DFT results

HSE06 on r2SCAN geometries run on amorphous InGaZnO4, O atom (bonded to 2 In, 1 Ga and 1 Zn; 3.01 Å from the defect) at interstitial H (charge -1; as H on metal; nearest metals In at 1.7 Å, Ga at 2.4 Å, In at 2.6 Å, In at 3.1 Å and In at 3.2 Å) (remark: such values missed their lab check; a learned potential made the glass; usually not the lowest form at this charge) finished: ¹⁷O quadrupole coupling C_Q (eQV_zz/h) = 2.47 MHz